First-principles data

Q: What does optB88-vdW//r²SCAN+rVV10 give for HfCl4 adsorbed on a full inhibitor layer of ethanol (bound by EtOH + OH* → C2H5O* + H2O; 3.4 per nm²), less one molecule per cell, on a-MoO3 surface (4.1 OH nm⁻²) representing the native oxide of molybdenum (surface cell area 1.46 nm²) (remark: not checked against measurements; one patch of a glass that a learned potential made)?
A: The molecular ΔE_ads (negative for binding) is -1.61 eV.

Q: What does r²SCAN+rVV10 give for HfCl4 adsorbed on a full inhibitor layer of (dimethylamino)trimethylsilane (bound by SiMe3(NMe2) + H* → SiC3H9* + C2H7N; 3.1 per nm²), less one molecule per cell, on hydroxylated (-111) surface of monoclinic HfO2 with terminal and bridging OH coverages of 2.3 and 2.3 nm⁻², respectively (surface cell area 1.31 nm²) (remark: not checked against measurements; the reference layer relaxed to a lower form)?
A: The molecular ΔE_ads (negative for binding) is -2.54 eV.

Q: What does optB88-vdW//r²SCAN+rVV10 give for HfCl4 adsorbed on a full inhibitor layer of (tert-butyl)(dimethylamino)dimethylsilane (bound by SiMe2(tBu)(NMe2) + H* → SiC6H15* + C2H7N; 2.1 per nm²), less one molecule per cell, on a-SiO2 with an OH site density of 4.1 sites/nm² (surface cell area 1.45 nm²) (remark: not checked against measurements; one patch of a glass that a learned potential made; the slab has a lower form)?
A: The molecular ΔE_ads (negative for binding) is -1.19 eV.

Task: estimate the optB88-vdW//r²SCAN+rVV10 result for bis(acetylacetonato)dicarbonylruthenium adsorbed on NH2/NH-terminated amorphous Si3N4 (4.3 NH2/nm², 4.3 NH/nm²) (surface cell area 2.33 nm²) (remark: not checked against measurements; one patch of a glass that a learned potential made; the slab has a lower form).
Answer: molecular ΔE_ads (negative for binding) -1.21 eV

Task: estimate the r²SCAN+rVV10 result for tetrakis(dimethylamido)hafnium adsorbed on a full inhibitor layer of butanethiol (bound by BuSH → C4H9S* + ½ H2; 5.9 per nm²), less one molecule per cell, on bare (100) face of copper (surface cell area 1.01 nm²) (remark: not checked against measurements; the reference layer relaxed to a lower form).
Answer: molecular ΔE_ads (negative for binding) -0.68 eV

Task: estimate the r²SCAN+rVV10 result for bis(ethylcyclopentadienyl)ruthenium adsorbed on a full inhibitor layer of trimethoxy(propyl)silane (bound by Si(nPr)(OMe)3 → SiC6H15O3* + ½ H2; 1.4 per nm²), less one molecule per cell, on bare (0001) face of cobalt (surface cell area 1.47 nm²) (remark: not checked against measurements).
Answer: molecular ΔE_ads (negative for binding) -1.23 eV

Task: estimate the optB88-vdW//r²SCAN+rVV10 result for tricarbonyl(trimethylenemethane)ruthenium adsorbed on a full inhibitor layer of octylphosphonic acid (bound by OctPO3H2 → PC8H18O3* + ½ H2; 5.7 per nm²) on bare (0001) face of ruthenium (surface cell area 1.57 nm²) (remark: not checked against measurements).
Answer: molecular ΔE_ads (negative for binding) -0.47 eV

Q: What does rev-vdW-DF2//r²SCAN+rVV10 give for tricarbonyl(trimethylenemethane)ruthenium adsorbed on a full inhibitor layer of 3-hexyne (bound by hexyne + H* → C6H11*; 2.8 per nm²) on Co native oxide surface model: wurtzite CoO(0001), 5.7 OH/nm², all bridging (surface cell area 1.40 nm²) (remark: not checked against measurements; this method nearly closes the oxide's gap)?
A: The molecular ΔE_ads (negative for binding) is -0.31 eV.

Task: estimate the rev-vdW-DF2//r²SCAN+rVV10 result for MoO2Cl2 adsorbed on a full inhibitor layer of pyridine (bound by pyridine → C5H4N* + ½ H2; 5.2 per nm²) on bare c-TaN(100) (distorted) (surface cell area 1.54 nm²) (remark: not checked against measurements; the adsorbed precursor is ionized, so this holds only at about one per cell; the ideal slab's distortion is peculiar to this cell; the reference layer relaxed to a lower form).
Answer: molecular ΔE_ads (negative for binding) -1.03 eV

Q: What does r²SCAN+rVV10 give for bis(acetylacetonato)dioxomolybdenum adsorbed on a full inhibitor layer of aniline (bound by aniline → C6H6N* + ½ H2; 4.5 per nm²), less one molecule per cell, on clean TiN(100) (surface cell area 1.78 nm²) (remark: not checked against measurements; it binds more strongly between the inhibitors; its electronic state is in doubt)?
A: The molecular ΔE_ads (negative for binding) is -0.91 eV.

Q: What does rev-vdW-DF2//r²SCAN+rVV10 give for bis(acetylacetonato)dioxomolybdenum adsorbed on a full inhibitor layer of butanethiol (bound by BuSH → C4H9S* + ½ H2; 6.1 per nm²) on bare (110) face of tungsten (surface cell area 1.48 nm²) (remark: not checked against measurements)?
A: The molecular ΔE_ads (negative for binding) is -0.60 eV.

Task: estimate the rev-vdW-DF2//r²SCAN+rVV10 result for MoCl5 adsorbed on a full inhibitor layer of acetylacetone (enol) (bound by Hacac + OH* → C5H7O2* + H2O; 2.5 per nm²), less one molecule per cell, on disordered RuO2 layer on Ru(0001), with 3.8 OH per nm² (a model of ruthenium's native oxide) (surface cell area 1.57 nm²) (remark: not checked against measurements; includes a rearrangement of the surface; its electronic state is in doubt; one patch of a glass that a learned potential made).
Answer: molecular ΔE_ads (negative for binding) -2.10 eV

Q: What does r²SCAN+rVV10 give for Mo(CO)6 adsorbed on a full inhibitor layer of octylphosphonic acid (bound by OctPO3H2 → PC8H18O3* + ½ H2; 5.9 per nm²), less one molecule per cell, on bare (110) face of molybdenum (surface cell area 1.54 nm²) (remark: not checked against measurements; the reference layer relaxed to a lower form)?
A: The molecular ΔE_ads (negative for binding) is -0.59 eV.

Q: What does HSE06-D3(BJ)//r²SCAN+rVV10 give for bis(ethylbenzene)molybdenum adsorbed on bare amorphous Al2O3 (1.11 nm² cell) (remark: not checked against measurements; crowded by its periodic images; includes a rearrangement of the surface; one patch of a glass that a learned potential made)?
A: The molecular ΔE_ads (negative for binding) is -1.89 eV.

Q: What does r²SCAN+rVV10 give for Mo(CO)6 adsorbed on clean (010) surface of orthorhombic NiSi (Pnma, b < a and b < c) (surface cell area 1.13 nm²) (remark: not checked against measurements; the slab has a lower form)?
A: The molecular ΔE_ads (negative for binding) is -1.47 eV.

Task: estimate the HSE06-D3(BJ)//r²SCAN+rVV10 result for H2 adsorbed on Cu2O(100) with 5.6 bridging OH per nm² (a model of copper's native oxide), carrying the product of Mo(C6H6)2 → C12H11Mo* + H* (by C-H scission) (1.43 nm² cell) (remark: not checked against measurements; the precursor's own reaction is doubtful).
Answer: molecular ΔE_ads (negative for binding) -0.13 eV

Q: What does HSE06-D3(BJ)//r²SCAN+rVV10 give for bis(ethylcyclopentadienyl)ruthenium adsorbed on a full inhibitor layer of (dimethylamino)trimethylsilane (bound by SiMe3(NMe2) + H* → SiC3H9* + C2H7N; 2.5 per nm²), less one molecule per cell, on a-Si2N2O surface with 1.7 NH2 nm⁻², 3.4 OH nm⁻² and 3.4 NH nm⁻² (surface cell area 1.18 nm²) (remark: not checked against measurements; one patch of a glass that a learned potential made; the slab has a lower form)?
A: The molecular ΔE_ads (negative for binding) is -0.81 eV.

Q: What does RPBE//r²SCAN+rVV10 give for H2 adsorbed on a full inhibitor layer of ethanol (bound by EtOH → C2H5O* + H*; 5.1 per nm²) on bare C54 TiSi2(001) surface (surface cell area 1.57 nm²) (remark: r2SCAN+rVV10 missed its lab check on layers' densities and losses; the reference surface relaxed to a lower form; the slab has a lower form)?
A: The molecular ΔE_ads (negative for binding) is 0.04 eV.

Q: What does HSE06-D3(BJ)//r²SCAN+rVV10 give for H2 adsorbed on hydroxylated monoclinic ZrO2(-111), with 4.5 bridging OH per nm², carrying the product of O-H* + MoO2(acac)2 → O-MoO2(acac)* + Hacac (surface cell area 1.33 nm²) (remark: not checked against measurements)?
A: The molecular ΔE_ads (negative for binding) is -0.19 eV.